A Zr atom (bonded to 5 O at 1.99 to 2.32 Å; 2.3 Å from the defect's centre; 2.0 Å into the amorphous ZrO2 from the interface) at an O vacancy (charge +2; 3.1 Å into the amorphous ZrO2 from the interface) in a stack of amorphous ZrO2 on amorphous Al2O3 was studied in HSE06 ΔSCF (remark: atoms' shifts narrowly missed their lab check; one small model of the interface; includes a wider rearrangement of the stack), where its Zr 3d binding energy shift relative to the average inside the defect-free amorphous ZrO2 equals 0.99 eV.

The H–C complex (H_i–C_O) in monoclinic ZrO2 (P2_1/c) (charge -1, on the O site with 4 Zr at 2.15 to 2.27 Å, atom: Zr with 6 O at 2.04 to 2.34 Å, 1 C at 2.19 Å and 1 H at 2.22 Å, 2.2 Å from the defect) was studied in HSE06 ΔSCF on r2SCAN geometries (remark: such values missed their lab check, which had only other elements), where its Zr 3d core-electron binding energy shift (ΔCEBE) relative to the pristine lattice equals -1.04 eV.

C on O's site next to C on O's site in HfZrO4 (Pc) (polar orthorhombic phase, Hf and Zr in alternate (001) planes, charge 0, on the O site with 2 Hf at 2.12 to 2.24 Å and 2 Zr at 2.15 to 2.26 Å and the O site with 2 Hf at 2.13 to 2.25 Å and 2 Zr at 2.13 to 2.26 Å, atom: Zr with 5 O at 2.05 to 2.28 Å and 2 C at 2.18 to 2.19 Å, 2.2 Å from the defect) was studied in HSE06 ΔSCF on r2SCAN geometries (remark: such values missed their lab check, which had only other elements), where its Zr 3d core-electron binding energy shift (ΔCEBE) relative to the pristine lattice equals -1.86 eV.

Within PBEsol ΔSCF on HSE06 geometries, a Zr atom (bonded to 7 O at 2.03 to 2.26 Å; 5.4 Å from the defect's centre; 6.3 Å into the orthorhombic Hf0.5Zr0.5O2 from the interface) at interstitial H (charge +1; 2.2 Å into the orthorhombic Hf0.5Zr0.5O2 from the interface) in a stack of o-phase Hf0.5Zr0.5O2(100) on an amorphous SiO2 layer (remark: atoms' shifts narrowly missed their lab check; one small model of the interface; the alloy is an ordered stand-in) is found to have a core-level Zr 3d binding-energy shift (relative to the mean line inside the orthorhombic Hf0.5Zr0.5O2 without the defect) of 0.13 eV, an initial-state part of the Zr 3d shift (relative to the mean line inside the orthorhombic Hf0.5Zr0.5O2 without the defect) of 0.14 eV and a final-state part of the Zr 3d CLS vs. the mean line in the interior of defect-free o-Hf0.5Zr0.5O2 of -0.01 eV.